Computed values

Within rVV10, rhombohedral C₄F₆ (R3̄m) (at 4.5 GPa) is found to have an atomic volume of 10.9 Å³/atom.